DFT results

Calculations on the (11-20) ordered AlP0.5As0.5 surface (R3m) (4.0 Å thick) with GGA-PBE yield a conduction band minimum below the vacuum level of 3.7 eV. With GGA-PBE, we obtain for InAg3O2 (R-3m) an electronic density of states near the Fermi level (within about 0.4 eV) of 0.107 states/eV per atom, a GH of 4.88 GPa, a Young's modulus (Voigt–Reuss–Hill average) of 14.10 GPa, an elastic constant C11 of 45.08 GPa, an elastic constant C12 of 33.80 GPa and an elastic constant C13 of 44.97 GPa. With HSE06@PBE, we obtain for an isolated sheet of GaS (gallium monosulfide) an IP of 6.7 eV. With GGA-PBEsol, we obtain for a (110) slab of PtSiV (thickness ≈ 8 Å, indices referred to the ordered cell, Pb substituted for the outermost Si) a conduction band minimum below the vacuum level of 4.5 eV. With MACE-MPA-0 (machine-learned potential), we obtain for Mg2SnGeO6 (R3) a bulk modulus B of 174 GPa. With vdW-DF2, we obtain for BrCl5Co2Ni (Cm) a magnetic moment of 0.9 μB per atom. With LDA, we obtain for the (001) C54 titanium disilicide surface (4.3 Å thick) a work function φ of 4.2 eV. Experiment gives TiSi2 (Fddd) a work function of 3.95 eV. Calculations on Cs2Zn2B2AsP3O16 (P1) with LDA yield a heat of formation of -2.4 eV/atom. Calculations on β-nickel monoaluminide with GGA-PBEsol yield an electronic density of states near the Fermi level (within about 0.4 eV) of 0.441 states/eV per atom. With GGA-PBE, we obtain for a (100) slab of NaZnSb (sodium zinc antimonide) (~9 Å thick, outermost Zn replaced by Sn) a ⟨dNN⟩ of 2.936 Å, a geometric thickness (center to center of the outermost atoms) of 8.031 Å and a shortest interatomic distance between a substituted site and the remainder of the film of 2.957 Å. Calculations on B4FeNi3 (Amm2) with GGA-PBE yield an electronic density of states near the Fermi level (within about 0.2 eV) of 0.392 states/eV per atom, a spin polarisation in the vicinity of the Fermi level of -14.48 % and a highest spin magnetic moment among all atomic sites of 0.862 μ_B. With r²SCAN, we obtain for Hf3MoN6W2 (P-62m) a ρ of 13.88 g cm⁻³, a ⟨dNN⟩ of 2.179 Å, an a-axis length of 5.119 Å, a c-axis lattice parameter of 5.708 Å, a mean W–neighbor distance (6 nearest neighbors) of 2.135 Å and a mean Mo–neighbor distance (6 nearest neighbors) of 2.170 Å. With GGA-PBEsol, we obtain for Fe3Ge (Pm-3m) a magnetic moment of 1.6 μB per atom. When it is measured, the saturation moment per atom is 1.65 μB (cubic L1_2 (ε1), 0 K). Calculations on a neutral oxygen monovacancy (site 6 of 6) in O9Pb3Ti2Zr (P4mm) (simulation box of 30 atoms) with HSE06 yield a computed widest DOS gap near the Fermi level EF of 1.419 eV and a computed highest occupied to lowest unoccupied eigenvalue gap of 0.753 eV. Calculations on a (001)-oriented surface of InCl (indium monochloride) (Cmcm) (20.3 Å thick) with r²SCAN yield an E_surf of 0.1 J/m². Calculations on the (10-10) Mg5Pb surface (P-62m) (19.3 Å thick) with GGA-PBEsol yield a ⟨dNN⟩ of 3.140 Å, a z_max − z_min of the slab's atomic positions of 17.59 Å and a minimum distance between any two atoms of 3.042 Å.